interstitial O near the interface of amorphous ZrO2 on amorphous Al2O3 (4.9 Å into the amorphous Al2O3 from interface 1, bonded to 2 Al + 1 O at charge +2, bonded to 4 Al at charge -2) was studied in HSE06 hybrid DFT (remark: one site in one model; this method missed its lab check), where its transition level above valence band of amorphous ZrO2 (+1/0) equals 1.05 eV, its transition level below conduction band of amorphous ZrO2 (+1/0) equals 4.01 eV, its transition level above valence band of amorphous Al2O3 (+1/0) equals 0.94 eV and its transition level below conduction band of amorphous Al2O3 (+1/0) equals 4.50 eV.